| Crystal | Case | Method | Remark | Result |
|---|---|---|---|---|
| amorphous InGaZnO4 (cooled at 3 K/ps) | Zn atom (bonded to 4 O; 2.33 Å from the defect) at an O vacancy holding one H (charge +1; as H on metal; the missing O was bonded to 1 Ga and 2 Zn; nearest metals Ga at 1.5 Å, Zn at 2.0 Å, Zn at 2.6 Å, Ga at 2.9 Å and Ga at 2.9 Å) | LAK on r2SCAN geometries | such values missed their lab check; a learned potential made the glass; includes a lasting rearrangement of the glass | quadrupole coupling C_Q of ⁶⁷Zn 20.6 MHz |
| amorphous In-Ga-Zn-O (In:Ga:Zn = 1:3:6) | Zn atom (bonded to 4 O; 2.58 Å from the defect) at interstitial H (charge +1; as a hydroxyl; nearest metals Ga at 2.4 Å, Zn at 2.6 Å, Zn at 2.7 Å, Zn at 2.8 Å and Ga at 3.2 Å) | HSE06 on r2SCAN geometries | such values missed their lab check; a learned potential made the glass | quadrupole coupling C_Q of ⁶⁷Zn 18.9 MHz |
| amorphous In-Ga-Zn-O (In:Ga:Zn = 5:1:6) | Zn atom (bonded to 4 O at 1.91 to 2.10 Å) (the higher in coupling of 2 such), melt-quench model no. 3, without defects | LAK on r2SCAN geometries | such values missed their lab check; a learned potential made the glass | quadrupole coupling C_Q of ⁶⁷Zn 26.3 MHz |
| amorphous In-Ga-Zn oxide (In:Ga:Zn = 1:1:4) | Zn atom (bonded to 4 O; 2.66 Å from the defect) at interstitial H (charge -1; as a hydroxyl; nearest metals In at 2.5 Å, Zn at 2.7 Å, Zn at 2.7 Å, Zn at 2.7 Å and Zn at 2.7 Å) | r2SCAN meta-GGA | such values missed their lab check; a learned potential made the glass; metals trap two of the electrons, and in HSE06 such forms are almost never as stable as charge +1; includes a lasting rearrangement of the glass; the sign means little, as η is near 1 | quadrupole coupling C_Q of ⁶⁷Zn -22.4 MHz; field-gradient asymmetry η 0.96 |
| indium zinc oxide (amorphous, 1 In per 2 Zn) | Zn atom (bonded to 4 O; 2.18 Å from the defect) at an O vacancy (charge +2; the missing O was bonded to 3 In and 2 Zn; nearest metals Zn at 2.2 Å, In at 2.4 Å, In at 2.4 Å, Zn at 2.4 Å and In at 2.6 Å) | HSE06 on r2SCAN geometries | such values missed their lab check; a learned potential made the glass | quadrupole coupling C_Q of ⁶⁷Zn -12.8 MHz |
| amorphous In-Ga-Zn-O (In:Ga:Zn = 1:1:2) | Zn atom (bonded to 4 O; 4.00 Å from the defect) at interstitial H (charge +1; as a hydroxyl; nearest metals Zn at 2.2 Å, Zn at 2.5 Å, Zn at 2.5 Å, In at 2.7 Å and Zn at 3.1 Å) | HSE06 on r2SCAN geometries | such values missed their lab check; a learned potential made the glass | quadrupole coupling C_Q of ⁶⁷Zn 20.5 MHz |
| amorphous Ga-Zn oxide (Ga:Zn = 1:5) | Zn atom (bonded to 3 O; to 4 O without the defect; 2.64 Å from the defect) at an O vacancy (charge +2; the missing O was bonded to 1 Ga and 2 Zn; nearest metals Zn at 2.3 Å, Zn at 2.6 Å, Zn at 2.7 Å, Zn at 2.7 Å and Ga at 3.1 Å) | HSE06 on r2SCAN geometries | such values missed their lab check; a learned potential made the glass; includes a lasting rearrangement of the glass | quadrupole coupling C_Q of ⁶⁷Zn 54.5 MHz |